- ferroelectric orthorhombic HfO₂, W at the Hf position, charge 0, spin 1, about C1 symmetry, nucleus: Hf with 7 O at 2.03 to 2.25 Å, 3.48 Å from the atom with the most spin: r2SCAN on HSE06 geometries (remark: the electron may be partly the host's own) net spin on the atom (in its Voronoi cell) 0.004 electrons
- Al(111) with no preadsorbed species, band of the skeletal bend at C bonded to Mo and O (mixed with the skeletal bend at Mo bonded to three Al and five C; the 2nd highest in wavenumber of 4 such; 4 modes per cell) at the reacting site after the step Mo(CO)6 → Mo(CO)5* + CO*, 1.1 nm² cell: GGA-PBEsol (remark: such values missed their lab check in r2SCAN+rVV10; the product may have lower forms) harmonic wavenumber (intensity-weighted mean) 476 cm-1
- bixbyite In₂O₃, complex formed by Mg at the In position and Zn at the In position, charge -1, spin 1/2, on the In site with 6 O at a mean 2.18 Å and the In site with 6 O at a mean 2.19 Å, about C1 symmetry, nucleus: In with 6 O at 2.13 to 2.25 Å, 4.8 Å from the atom with the most spin: PBEsol on HSE06 geometries (remark: this charge is never the stable one; the sign means little, as η is near 1) quadrupole coupling eQVzz/h of ¹¹⁵In 98.3 MHz
- Si-C scission in SiF₃-CH₂OH by H₃O⁺-mediated hydrolysis in water, modelling a low-k film before or after plasma exposure, 3 further explicit waters, etchant at 1 mol/L, associative path: LC-ωPBE-D3(BJ)/SMD//B3LYP-D4 (remark: this method missed its lab check; probably too high, as the hydronium must stay beside the bond) Gibbs energy of the reactant complex relative to the separated reactants (25 °C) 35.4 kJ/mol, Gibbs energy of the first transition state relative to the separated reactants (Si-O forms and 2 H transfers, 25 °C) 61.3 kJ/mol, Gibbs energy of the intermediate relative to the separated reactants (adduct, 25 °C) 40.9 kJ/mol, Gibbs energy of the second transition state relative to the separated reactants (Si-O forms, Si-C breaks and H transfer, 25 °C) 166.6 kJ/mol, Gibbs energy of the product complex relative to the separated reactants (25 °C) -62.4 kJ/mol
- tetragonal rutile SnO₂, Au at the Sn position, net spin 1 μB at charge 0 and 2 μB at charge -1: r²SCAN (remark: the spin is unsure; one charge would lose its carrier to a band; from an extrapolated curve; such values missed their lab check) relaxation energy (charge -1, from the geometry of charge 0) 0.91 eV, Huang Rhys factor (charge -1, from the geometry of charge 0) 18
- SiC (P6₃mc), substitutional Ni on the Si site at the C core of the basal 90° Shockley partial dislocation, 4H polytype, Burgers vector 1/3⟨1-100⟩, line along ⟨11-20⟩, glide plane (0001), core structure: glide set, with the single-period reconstruction, one defect per 12.3 Å of line: HSE06 on r2SCAN geometries (remark: the same calculation in r2SCAN missed its lab check in Si) binding energy to the dislocation (positive if they attract, Fermi level at mid-gap, charge 0 at the core and -1 in the bulk) 0.79 eV, binding energy to the dislocation (positive if they attract, charge +1) 1.68 eV, binding energy to the dislocation (positive if they attract, charge 0) 1.54 eV, binding energy to the dislocation (positive if they attract, charge -1) 0.67 eV, binding energy to the dislocation (positive if they attract, charge -2) 0.72 eV
- Ge(100)-2×1 saturated with one OH and one H per dimer (OH groups aligned on one side of the row), band of the antisymmetric Hf-Cl stretch of Cl bonded to Hf (one mode per cell) at the reacting site after the step O-H* + HfCl4 → O-HfCl3* + HCl, 1.3 nm² cell: GGA-PBEsol (remark: not checked against measurements; the product may have lower forms; rough, from few k-points) infrared intensity (per cell, summed over both in-plane directions) 110 km/mol
- the reaction Si3H8* → SiH3SiHSiH3* + H* on Si-terminated C54-TiSi2(111) precovered with 3.7 N(CH3)2 per nm², 1.36 nm² cell: optB88-vdW//rev-vdW-DF2 (remark: not checked against measurements; an adsorbed state may be short-lived; it may split as it lands; the surface itself rearranges; the layer rearranges into a higher form than its reference, and a lower one may exist) reaction energy (each species adsorbed separately) 0.06 eV
- Al(CH₃)₂Cl adsorbed on Al-terminated D023-ZrAl₃(110): RPBE//rev-vdW-DF2 (remark: the same calculation in rev-vdW-DF2 missed its lab check on binding energies; some starts fell apart, so it may be short-lived) harmonic free energy of adsorption at 10 Pa (200 °C) 0.77 eV, harmonic free energy of adsorption at 10 Pa (300 °C) 1.05 eV, harmonic free energy of adsorption at 10 Pa (400 °C) 1.32 eV
- diamond cubic Si (Fd-3m), C on Si's site next to interstitial F, net spin 0 μB at charge +1 and 1 μB at charge 0: DD-r2SCAN (remark: one charge is never the lowest (negative U); such values missed their lab check) vertical photoionization energy (electron release from charge 0) 0.45 eV, vertical emission energy if radiative (hole capture at charge 0) 0.70 eV
- interstitial F in a stack of amorphous Al2O3 between Ru(0001) electrodes, 3.5 Å inside the electrode from interface 2, 10.5×10¹³ per cm²: HSE (remark: one site in one model; run without spin) Bader charge of the F atom -0.71 e
- the reactant complex of the gas-phase insertion Ta(CH3)3Cl2 + SiF2 → Ta(SiF2CH3)(CH3)2Cl2, singlet: PW6B95-D3(BJ)//ωB97X-D3(BJ) (remark: not checked against measurements) enthalpy at 298 K relative to the separated reactants -21.4 kJ/mol
- Cu on the Ir site at the metastable IrAl(110)‖O-terminated α-quartz SiO₂(0001) coincidence interface, one solute atom per 1.27 nm², matched at 10:6 surface cells, rotated by 0°, SiO2 strained by 1.4% and -0.6%: RPBE (remark: the same calculation in r2SCAN missed its lab check; an idealized interface, with no sites tried inside the SiO2; the partner has distorted; the clean interface may be only metastable; the conductor would break within itself first; the fracture surfaces are metastable; the bare oxygen-rich face may have a lower form) Rice-Wang change in the work of separation per solute atom (negative if embrittling) (solute on the IrAl fracture surface) 0.26 eV
- near-interface C_O plus H in an a-SiO₂/a-InGaZnO₄ stack, 6.4 Å into the amorphous InGaZnO4 from interface 2: HISS (remark: one site in one model; includes a wider rearrangement of the stack; an unsure charge correction; its depth differs with its charge; not checked against measurements) passivation reaction energy (negative if exothermic) exchanging atoms with H2 molecules (Fermi level at mid-gap of amorphous InGaZnO4) -2.08 eV
- antipolar Pbca-HfO₂ with 3.12% of the host cations replaced by magnesium and 1.56% of the oxygen sites left vacant to compensate, clamped to the polar phase's (001) plane at +2% biaxial strain, in its own lowest orientation, one quasi-random Hf31MgO63 cell: r2SCAN+rVV10 effective coordination number of Mg 5.8, mean bond length of Mg 2.149 Å, effective coordination number of Hf 6.7, mean bond length of Hf 2.142 Å, effective coordination number of O 3.4, mean bond length of O 2.141 Å
- alpha-Al₂O₃ (R3̄c), complex formed by Ga at the Al position and a H interstitial defect, charge 0, spin 1/2, about C3 symmetry, nucleus: Al with 6 O at 1.89 to 1.96 Å and 1 H at 1.96 Å, 1.96 Å from the atom with the most spin: PBEsol on HSE06 geometries (remark: this charge is never the stable one; the isotropic part lacks core polarization) isotropic ²⁷Al hyperfine coupling a -16.7 MHz, axial ²⁷Al hyperfine coupling b (A∥ = a + 2b) 2.20 MHz